DFT results

| crystal | space group | system | method | result |
|---|---|---|---|---|
| Sr2Mn3Bi2O2 | I4/mmm | ISPIN = 1 | SOGGA11 | calculated bandgap 0.00 eV |
| HfTi2C | Cmmm | - | PET-OMat-S (machine-learned potential) | wavenumber of the lowest-lying optical phonon at the Brillouin zone centre (negative if imaginary) 135.9 cm⁻¹ |
| HfS2 | Pca21 | - | HSE | CBM effective mass 0.79 m₀ |
| Ba2HgMoO6 | Fm-3m | - | LDA | k at 193 nm 0.973 |
| Ni7AuSn8 | P-3m1 | - | vdW-DF | volume 19.2 Å^3/atom |
| MgMnZn | P4/nmm | - | GGA-PBEsol | calculated bandgap 0.00 eV |
| BaRhBiO6 | P-31c | - | GGA-PBEsol | max. atomic spin moment ms 0.994 μB |
| FeSi5 | I4/mcm | - | GGA-PBEsol | C33 336.1 GPa; C44 25.32 GPa; VRH Poisson's ratio 0.340; polycrystalline P-wave velocity 7.181 km/s; isotropic aggregate VS 3.533 km/s; ΘD (elastic) 503.3 K |
| In2B3N4As | Imm2 | (001) in-plane biaxial strain of +1.5% | r²SCAN+D3(BJ) | volume 11.7 Å^3/atom |
| TaRh2 | Cmmm | - | GGA-PBEsol | volume 14.8 Å^3/atom |
| Ag3AuHg2O8 | P-1 | - | GGA-PBEsol | calculated bandgap 0.63 eV |
| Mg4HgS2Te3 | Cm | - | SCAN0 | calculated bandgap 2.91 eV |
| Pb2SnTiO6 | Fm-3m | +2.25% biaxial strain in the (001) plane | r²SCAN | hole effective mass (harmonic mean over directions) 0.514 m₀; strain energy Es 12.00 meV atom⁻¹; average in-plane stress (σxx + σyy)/2 (tensile > 0) 6.655 GPa |
| Mg2Cd3AgCu2 | C222 | - | GGA-PBEsol | electronic density of states near the Fermi level (within about 0.2 eV) 0.226 states/eV per atom |
| TiSiO4 | Cmmm | - | GGA-PBEsol | ΔEf -2.93 eV atom⁻¹ |
| InBiS2 | C2/m | at 3 GPa | HSE | calculated bandgap 0.00 eV |